First-principles data

L12 FePd3 in Pm-3m, V substituting for Fe, 1 in 8; r²SCAN+rVV10 (remark: doubtful); net spin magnetization integrated over the cell: 33.35 μ_B
orthorhombic YMnGe in Pnma, no. 62, neutral yttrium vacancy, 24-atom cell; DFT-HSE06; near-Fermi-level density of states (DOS, window half-width ≈ 0.4 eV): 0.425 states/eV per atom; spin polarisation in the vicinity of the Fermi level: 8.53 %; net spin magnetization integrated over the cell: 1.032 μ_B; maximum spin magnetic moment on a single atom: 4.325 μ_B
rhombohedral In₂S in R3̄m, no. 166; DFT-r2SCAN; lattice parameter along the a axis: 3.934 Å; unit-cell parameter c: 33.88 Å
trigonal Sc₃HfSn₂C₂ in P3m1, no. 156, (112̄0) face, 8.3 Å film; HISS (remark: doubtful: it includes the strain energy of another functional's geometry); E_surf: 1.86 J/m2
tetragonal Ca₂LaPt₂ in I4/mmm, no. 139; revTPSS; near-Fermi-level density of states (DOS, window half-width ≈ 0.4 eV): 0.623 states/eV per atom
hexagonal IrB₃ in P6̄m2, no. 187, (112̄0) face, 4.4 Å film; PET-OMAD-S (machine-learned potential); E_surf: 2.30 J/m2
Ra2MgF6 in I4/mmm, (100) surface, 6.1 Å film; DFT-HSE06; calculated band gap Eg: 7.26 eV
monoclinic Nb₂Mo₇W₅ in Pm, no. 6; PET-MAD-S 1.6 (machine-learned potential); formation enthalpy: -0.03 eV per atom
trigonal LuAgTe₂ in P3̄m1, no. 164; DFT-HSE06; formation enthalpy: -1.04 eV per atom
β1-Cu₃Al; MS-B86bl; near-Fermi-level density of states (DOS, window half-width ≈ 0.4 eV): 0.270 states/eV per atom
orthorhombic Tl₂Pd₃Se₄ in Fmmm, no. 69, (001) face, 12.0 Å film; HSEsol; calculated Eg (direct): 1.147 eV
tetragonal RhAl₅ in I4/mcm, no. 140; DFT-r2SCAN; lattice parameter along the a axis: 6.387 Å; unit-cell parameter c: 9.667 Å
rhombohedral TlInBr₃ in R3, no. 146, gallium on the thallium site (site 1 of 2), 1 in 6; DFT-r2SCAN; calculated widest gap in the density of states around EF: 1.613 eV; calculated electronic gap between occupied and empty levels: 1.613 eV
orthorhombic KCuS in Pnma, no. 62; DFT-r2SCAN; conduction-band effective mass: 0.52 m_0
Zr4S2Se5Te in P3m1, As substituting for S (site 1 of 2), 1 in 6; MACE-MPA-0 (machine-learned potential) (remark: doubtful: it includes the strain energy of another functional's geometry); ΔE_sub: 2.19 eV
tetragonal Zr₂FePt₉ in P4/mmm, no. 123, hafnium on the zirconium site, 1 in 4; DFT-PBEsol (remark: not the ground state); lattice parameter along the a axis: 3.960 Å; unit-cell parameter c: 11.81 Å; mean distance between the dopant and its 12 nearest neighbours: 2.810 Å; lattice volume change on a per-atom basis: -0.143 %
V6Mo in C2/m, (100) surface, 13.3 Å film; DFT (LDA); near-Fermi-level density of states (DOS, window half-width ≈ 0.2 eV): 1.475 states/eV per atom
orthorhombic AuAsTe in Pnma, no. 62; DFT-PBEsol; near-Fermi-level density of states (DOS, window half-width ≈ 0.4 eV): 0.306 states/eV per atom
trigonal Cd₃Hg₃SeTe₅ in P3m1, no. 156, neutral native mercury interstitial, 36-atom cell, from the pure elements; AM05 (remark: doubtful: it includes the strain energy of another functional's geometry); energy of formation: 0.85 eV
rhombohedral W₅Mo₃ in R32, no. 155, (101̄0) face, 4.1 Å film; HISS; near-Fermi-level density of states (DOS, window half-width ≈ 0.2 eV): 0.693 states/eV per atom
h-W₂N₃, isolated sheet, 1 layer; r²SCAN+rVV10; vacuum work function: 7.23 eV
tetragonal Sr₂Au₄Al₃Ge in P4̄m2, no. 115; r²SCAN+SOC; near-Fermi-level density of states (DOS, window half-width ≈ 0.4 eV): 0.392 states/eV per atom
monoclinic CsMgAgSe₂ in C2/m, no. 12, neutral magnesium vacancy, 30-atom cell; DFT-HSE06; calculated widest gap in the density of states around EF: 2.240 eV; calculated electronic gap between occupied and empty levels: 2.240 eV
tetragonal LaCoGeN in P4/nmm, no. 129, (100) face, 3.8 Å film; r²SCAN+rVV10; magnetic moment per atom: 0.25 μB per atom